Calculated properties

When NaBaW2O6 [P4/mmm] is calculated with r²SCAN, the calculated bandgap energy is 0.00 eV.